formula & symmetry & case & theory & remark & result \\
\hline
TaSi$_{2}$ & P6$_{2}$22, hexagonal & freestanding [2$\bar{1}$$\bar{1}$0]-oriented nanowire, 0.83 nm in diameter,, 18 atoms/cell, cell formula Ta$_{6}$Si$_{12}$ & DFT (r2SCAN) & partly reconstructed from the ideal cut & density of states at the Fermi level 0.307 states/(eV atom) \\
SiH4 adsorbed on Si-terminated CoSi2(111) precovered with 2.7 Me-amd per nm² & - & 1.49 nm² cell, Me-amd: N,N'-dimethylacetamidinate & rev-vdW-DF2 & this method missed its lab check on clean surfaces; the layer rearranges into a lower form than its reference; the layer has a lower arrangement that the search missed & adsorption energy, with more negative values meaning stronger binding -0.42 eV \\
SiO$_{2}$/GaN structure with polar interfaces & - & N atom (bonded to 1 H at 1.01 Å and 3 Ga at 1.93 to 1.95 Å; bonded to the added H; 0.9 Å into the GaN from the interface at the N face (000-1) of GaN) at interstitial H (charge +1; 0.1 Å into the amorphous SiO2 from the interface at the N face (000-1) of GaN) in a stack & PBEsol ΔSCF on HSE06 geometries & atoms' shifts narrowly missed their lab check; one small model of the interface & ΔE$_{B}$(N 1s) with respect to the mean E$_{B}$ inside the GaN without the defect 1.03 eV; N 1s binding energy shift due to initial-state effects, relative to the line averaged over the GaN interior before the defect is introduced 0.44 eV; core-hole relaxation part of the N 1s chemical shift with respect to the mean line inside the defect-free GaN 0.59 eV \\
organosilicate glass (SiCOH) with CH2 as a quarter of its bridges (modelled as Si32C16O48H32) & - & reaction Si-C + HBr → Si-Br + H-C of one molecule with one Si-C bond, at one 1.84 Å bond picked as typical, with the attacked Si bonded to 3 O and 1 C, and the leaving C to 2 H and 2 Si at angles of 110°, 110° and 110° to the bond, with the molecule beside it, before it reacts & r2SCAN+rVV10 & the glass is a bond-switching model & atoms-in-molecules (AIM) charge on the Si undergoing attack 3.15 e; leaving C Bader charge -1.46 e; Bader charge of the bromine from the molecule -0.26 e; Bader charge q(H) of the transferred atom 0.24 e \\
CH$_{3}$ adsorbed on CH$_{3}$-covered Ru(10$\bar{1}$5) (initial coverage 7.4 per nm²) & - & slab area 1.35 × 10⁻¹⁴ cm² per cell & rev-vdW-DF2 & this method missed its lab check on clean surfaces & adsorption energy, with more negative values meaning stronger binding -1.70 eV; E$_{ads}$ − E$_{ads}$(clean surface), positive if weaker 0.93 eV \\
diamond(111), with one H on each top C atom, after adsorbing 2.3 HF per nm² & - & reaction HF(g) → HF(surface, split or whole), 0.88 nm² cell & rev-vdW-DF2//r2SCAN+rVV10 & r2SCAN+rVV10 missed its lab check on metals; a rebuilt layer, which a real surface needn't reach & integral reaction energy at this coverage, averaged from zero coverage 1.15 eV; average reaction energy from 1.1 per nm² to this coverage -0.37 eV \\
amorphous In-Ga-Zn oxide (In:Ga:Zn = 3:2:1) & - & Ga atom (bonded to 4 O; 3.57 Å from the defect) at an O vacancy holding two H (charge +2; as one H on metal and a hydroxyl; the missing O was bonded to 2 In and 2 Ga; nearest metals Ga at 1.7 Å, In at 2.3 Å, In at 2.4 Å, Ga at 2.6 Å and In at 3.5 Å) & DFT (r2SCAN) & such values missed their lab check; a learned potential made the glass & gallium-71 quadrupolar coupling C_Q 17.4 MHz; η (EFG) 0.18 \\
monoclinic HfO$_{2}$ & - & complex of Ta at the Hf position and Lu at the Hf position ($\mathrm{Ta_{Hf}}$–$\mathrm{Lu_{Hf}}$), ground-state structure at each charge state q & DD-r2SCAN & not checked against measurements & lowest principal elastic dipole moment at charge 0 (positive sign: defect expands the lattice) -0.6 eV; intermediate eigenvalue of the elastic dipole tensor in charge state 0 (positive for lattice expansion) 1.5 eV; largest principal value of the elastic dipole tensor in charge state 0 (positive for lattice expansion) 4.1 eV \\
Cl adatom on clean wz-ZnO(10$\bar{1}$0), single-adatom limit & - & - & transition-state theory on HSE06//r2SCAN+rVV10 with r2SCAN+rVV10's prefactor & the same calculation in r2SCAN+rVV10 missed its lab check on barriers; the program warned about an electronic state & hopping rate per path in the easiest direction at 25 °C 2.3e+08 s⁻¹; hopping rate per path in the easiest direction at 100 °C 1.7e+09 s⁻¹; hopping rate per path in the easiest direction at 250 °C 1.7e+10 s⁻¹; hopping rate per path in the easiest direction at 400 °C 6.1e+10 s⁻¹ \\
rock-salt PbSe & - & N at the Se position ($\mathrm{N_{Se}}$) & hybrid DFT (HSE06) & - & nearest-neighbour distance d$_{NN}$ of N (neighbour: Pb), charge -1 2.29 Å; N displacement from the ideal lattice site, charge state -1 0.46 Å \\
monoclinic ZrO$_{2}$ & P2$_{1}$/c, monoclinic & complex of Si at the Zr position and N at the O position ($\mathrm{Si_{Zr}}$–$\mathrm{N_{O}}$), charge 0, spin 1/2, on the O site with 4 Zr at a mean 2.21 Å, about C1 symmetry, nucleus: Si with 3 O at 1.65 to 1.70 Å and 1 N at 1.77 Å, part of the defect, 1.77 Å from the atom with the most spin & hybrid DFT (HSE06) & this charge is never the stable one; the isotropic part lacks core polarization & isotropic hyperfine interaction with the ²⁹Si nucleus 39.4 MHz; axial spin-dipolar term b of the ²⁹Si A-tensor (A∥ = a$_{iso}$ + 2b) 0.96 MHz \\
VN(001)/P4mm-PbTiO$_{3}$(001)/VN(001) capacitor under short-circuit boundary conditions & - & 16 cation planes thick, ending in TiO2 below and PbO above, rock-salt VN strained to fit the film, abrupt single-domain model, polarized toward the top interface & r2SCAN+rVV10 & not checked against measurements; the electrode is strained by up to 5.3%; carriers spilled into the film in r2SCAN+rVV10, so barriers and fields reflect a pinned band edge, not the interface & out-of-plane polarisation P$_{⊥}$ (film-centre structure, zero field) 90.3 μC/cm² \\
β-Si$_{3}$N$_{4}$(0001) with F and NH coverages of 6.0 and 6.0 nm⁻², respectively & - & etch step (*N)2SiF2 + Cl(g) → (*N)SiClF2 + *N• (Cl• breaking the Si-N back bond, from the Si side; once the site has reacted with 1 HF; the site also has a dative bond to *NH2), periodic surface cell, 1.50 nm² in area & HSE06-D3(BJ)//r2SCAN+rVV10 & this method missed its lab check on barriers; any barrier to the etchant's arrival is left out; semilocal DFT tends to lower or remove radicals' barriers; the gas has taken charge in one state, which semilocal DFT tends to put too low; the saddle covers only a later part of the step; the saddle may be that of another motion & intrinsic barrier from the adsorbed state 0.14 eV; E$_{a}$,overall (largest rise from any state to a later one) 0.14 eV \\
initially bare Rh(100), after adsorbing 7.0 F per nm² & - & removal of one surface atom as RhF3(g), 1.15 nm² cell & rev-vdW-DF2//r2SCAN+rVV10 & not checked against measurements; an upper bound & removal energy at the easiest site found, with any ligands taken from the surface 5.73 eV \\
monoclinic Ga$_{2}$O$_{3}$ & - & complex of the O vacancy and C at the O position ($\mathrm{V_{O}}$–$\mathrm{C_{O}}$), 3-fold Ga-coordinated O site (mean distance 1.91 Å) and 4-fold Ga-coordinated O site (mean distance 2.01 Å), total magnetic moment 1 μB for q = -1 and 0 μB for q = -2, metastable configuration for q = -2 & hybrid DFT (HSE06) & one charge is never the lowest (negative U) & mass-weighted structural difference ΔQ = (Σ m$_{i}$ ΔR_i²)^½ between charge states -1 and -2 3.11 amu^½ Å; maximum ionic displacement between the -1 and -2 charge states 0.30 Å \\
surface step Pt(PF$_{3}$)* → Pt* + PF$_{3}$* on the Si-terminated (011) facet of PtSi (axis convention b < a < c) at 10.1 Si/nm² precoverage & - & slab area 1.58 × 10⁻¹⁴ cm² per cell & optB88-vdW//rev-vdW-DF2 & the same calculation in rev-vdW-DF2 missed its lab check on clean surfaces' barriers; the saddle has no imaginary mode on a rigid slab & activation barrier relative to the adsorbed reactant 1.29 eV \\
CH$_{2}$C(ads) → CH$_{2}$(ads) + C(ads) on Ir(100) & - & - & rev-vdW-DF2 & - & C···C distance in the TS, breaking bond 1.82 Å; imaginary frequency of the transition state (magnitude, rigid slab) 502 1/cm; q$_{ads}$(TS), net Bader charge -0.56 e; change in forward activation energy on including zero-point energy -0.09 eV \\
amorphous In-Zn oxide (In:Zn = 1:2) & - & O atom (bonded to 3 In and 1 Zn; 3.67 Å from the defect) at an O vacancy (charge 0; the missing O was bonded to 2 In and 2 Zn; nearest metals In at 1.7 Å, Zn at 2.1 Å, Zn at 2.4 Å, In at 2.6 Å and Zn at 3.2 Å) & DFT (r2SCAN) & such values missed their lab check; a learned potential made the glass; it may ionize in a larger cell & oxygen-17 quadrupolar coupling C_Q -2.67 MHz; η (EFG) 0.82 \\
cleavage of SiH$_{3}$Cl* into SiH$_{3}$* + Cl* on a NbSi$_{2}$(10$\bar{1}$2) slab terminated by Si and pre-covered by 7.8 CH$_{3}$ per nm² & - & slab area 1.53 × 10⁻¹⁴ cm² per cell & optB88-vdW//rev-vdW-DF2 & not checked against measurements; the surface itself rearranges; the layer rearranges into a higher form than its reference, and a lower one may exist; may include a further rebuilding of the surface & reaction energy at infinite separation of the adsorbed species -0.56 eV \\
amorphous In-Zn oxide (In:Zn = 2:1) & - & O atom (bonded to 4 In; 3.77 Å from the defect) at an O vacancy (charge +2; the missing O was bonded to 3 In; nearest metals In at 2.1 Å, In at 2.5 Å, In at 2.8 Å, Zn at 3.0 Å and Zn at 3.3 Å) & DFT (r2SCAN) & not checked against measurements; a learned potential made the glass; includes a lasting rearrangement of the glass; without the cell's charged background, about 0.2 eV higher per unit of positive charge; with the core hole its sign may differ & ΔE$_{B}$(O 1s, initial state) with respect to the pristine-film O average -0.03 eV; O 1s binding energy shift without final-state effects, relative to the same atom in the absence of the defect -0.11 eV \\
Si(100)-(2×1), with one F on each dimer atom & - & one impact of a neutral 25 eV Xe atom, incident along the normal, on a line that passes 1.31 Å from Si 2.5 Å below the top and 0.63 Å from Si 3.9 Å below the top, slab at 0 K, at the moment of the greatest force on the projectile & r2SCAN+rVV10 on r2SCAN geometries & not checked against measurements; one trajectory, not a mean & potential energy relative to the slab at rest and the projectile at infinity 10.11 eV \\
loss of one H atom from adsorbed CH$_{3}$C(CH)CH$_{3}$ to the surface, forming CH$_{3}$C(C)CH$_{3}$* and H*, on Si-terminated Mo$_{5}$Si$_{3}$(110) & - & - & rev-vdW-DF2 & not checked against measurements & reaction energy at infinite separation of the adsorbed species -0.29 eV \\
the gas-phase protolysis SiH2I2 + H2O2 → SiHI2OOH + H2 & - & - & ωB97M-V//ωB97X-D3(BJ) & this method missed its lab check on activation energies & activation enthalpy at 298 K relative to the separated reactants on the singlet surface 132.8 kJ mol⁻¹ \\
As vacancy carrying 2 added H near the interface of an Al$_{2}$O$_{3}$ layer on Ga-terminated GaAs(001) & - & 1.7 Å beneath interface 1 in GaAs, upper cation-terminated (001) GaAs–Al$_{2}$O$_{3}$ interface & hybrid DFT (HSE06) & one site in one model; this method missed its lab check & isotropic Ga-69 hyperfine coupling constant of the atom with the largest spin density, charge state -2 2254.4 MHz \\
monolayer α-In$_{2}$Se$_{3}$-type In$_{2}$S$_{2}$Se whose planes run S, In, S, In, Se from the bottom & - & a polar form but with AbBaC stacking, lattice not re-relaxed but taken from the polar form, the one with its fourfold metal below & DFT (r2SCAN) & not checked against measurements & energy relative to the polar phase 4.89 meV per 5-atom cell \\
amorphous ZrO2 on amorphous Al2O3 & - & O atom (bonded to 3 Al at 1.73 to 1.82 Å; 4.3 Å from the defect's centre; 3.0 Å into the amorphous Al2O3 from the interface) at an O vacancy (charge +1; spin moment 1 μB; 0.5 Å into the amorphous Al2O3 from the interface) in a stack & PBEsol ΔSCF on HSE06 geometries & atoms' shifts narrowly missed their lab check; one small model of the interface; includes this model's interface dipole & O 1s core-level shift in the initial-state approximation, relative to the average for atoms inside the amorphous ZrO$_{2}$ in the absence of the defect -0.80 eV; final-state shift ΔE$_{FS}$(O 1s) vs. the mean line inside a-ZrO$_{2}$ without the defect 1.37 eV \\
substitutional Mn on the Ni site at the Σ7(321)[$\bar{1}$11] symmetric tilt grain boundary in CsCl-type NiAl & - & GB solute coverage = 1.09 atoms nm⁻² & r2SCAN + Landauer transport & this method missed its lab check on pure metals' clean boundaries; what a magnetic solute adds depends strongly on the functional; may not be converged & RA of the spin-up channel alone 1.44 fΩ m²; spin-down resistance-area product 1.78 fΩ m² \\
Al$_{2}$O$_{3}$ on In$_{3}$GaZn$_{2}$O$_{8}$ (both amorphous) & - & O atom (bonded to 1 Zn at 1.90 Å and 2 In at 1.99 to 2.08 Å; 2.9 Å from the defect's centre; 1.5 Å into the amorphous In3GaZn2O8 from the interface) at an O vacancy with added 2 H (charge +4; 2.3 Å into the amorphous In3GaZn2O8 from the interface) in a stack & r2SCAN ΔSCF on HSE06 geometries & atoms' shifts narrowly missed their lab check; one small model of the interface; includes a wider rearrangement of the stack; an unsure alignment; the passivant doesn't stay bonded at the defect; the defect has rebonded away from its first site & O 1s core-level shift relative to the same atom in the defect-free structure 0.46 eV \\
product complex formed when V(N(CH$_{3}$)$_{2}$)4 is silylated by SiH$_{4}$ in the gas phase to V(N(CH$_{3}$)$_{2}$)3(SiH$_{3}$) and HN(CH$_{3}$)$_{2}$ & - & S = 1/2 & ωB97X-D3(BJ) & - & d(H–N) for the bond formed by the reaction 1.01 Å; hydrogen-nitrogen bond order from Mayer analysis for the bond that the reaction forms 0.94 \\
Zn2SnO4 & P4122 & Ir on Zn's site, on the 4a site with 6 O neighbours at a mean 2.13 Å & G0W0@r2SCAN + r2SCAN relaxation energies & spin-orbit coupling matters here, and is left out; less sure for a partly filled d or f shell; the host's gap may be too narrow; not converged with the cell's size; not checked against measurements & double donor level (+2/+1) above E$_{v}$ 1.80 eV \\
gas-phase protolysis Mo((CH3)3CN)2Cl2 + N2H4 → Mo((CH3)3CN)2(NH2NH)Cl + HCl & - & - & ωB97X-D3(BJ) & - & first reactant's reacting Mo–Cl bond length 2.29 Å; Mo-Cl Mayer BO (reacting bond, reactant 1) 0.93; q$_{Hirshfeld}$(Mo) in the first reactant 0.70 e; length of the reacting H–N bond in the second reactant 1.02 Å; H–N Mayer bond order in the second reactant (reacting bond) 0.99 \\
InGaZnO$_{4}$ in the amorphous phase & - & In atom (neighbours O at 2.07, 2.16, 2.18, 2.19, 2.33 and 2.36 Å; nearest metal Ga at 3.15 Å; 3.94 Å from the defect) at an O vacancy with one H 2.5 Å away (charge 0; as H on metal; the missing O was bonded to 2 In and 2 Zn; the metals nearest to the vacant site are In at 2.3 Å, Zn at 2.4 Å, Zn at 2.4 Å, In at 2.8 Å and Zn at 2.9 Å) & HSE06 on r2SCAN geometries & not checked against measurements; a learned potential made the glass; it may ionize in a larger cell; this method's Ga and In couplings were 30 to 70% too small in two measured radicals; the isotropic part lacks core polarization; this form is never the stable one in HSE06 & isotropic hyperfine constant A$_{iso}$ of ¹¹⁵In 209 MHz; ¹¹⁵In hyperfine interaction along the principal axis of weakest coupling 208 MHz; principal value of A(¹¹⁵In) with the second-largest magnitude 208 MHz; ¹¹⁵In hyperfine coupling tensor principal component (largest in magnitude) 212 MHz \\